TiS2 in No. 61 by PBEsol => softest optical mode frequency at q = 0 (negative if unstable) 80.05 cm^-1
Zr3Ti3AgIn in No. 146 by SevenNet-l3i5 (machine-learned potential) => volume per atom 20.0 Å³/atom
CuGaSeS in Cc by HSEsol => harmonic mean of the directional hole effective masses 0.355 m_e, isotropic shear modulus μ (Hill approximation) 36.13 GPa, VRH Young's modulus 94.28 GPa, frequency of the highest optical mode at Γ in the computed cell 357.5 cm^-1, mixing energy relative to CuGaSe2 and CuGaS2 in the I-42d structure 5.003 meV per atom, νH 0.305
Sn3GeO8 in No. 71 by GAM (remark: doubtful: it includes the strain energy of another functional's geometry) => enthalpy of formation -1.46 eV per atom